Formula; Space group; Method; Electron-phonon coupling λ
MgZr3Zn4; I4/mmm; linear response in r²SCAN; 0.23